DFT results

| compound | system | functional | remark | outward relaxation of the Si atom [Å] |
|---|---|---|---|---|
| amorphous SiO2 with 1.4 free OH groups per square nanometre | top Si atom (originally bonded to 4 O) carrying 4 tfac (the surface has 4 H on its O atoms; tfac = trifluoroacetylacetonate), lateral cell area of 1.45 nm² | r2SCAN+rVV10 | a state may be metastable; another Si also takes a fifth neighbour, which the equation doesn't show; crowded by its periodic images; one patch of a glass that a learned potential made; the site is in a strained three-membered ring; the surface is metastable, as it has a lower form | 2.74 |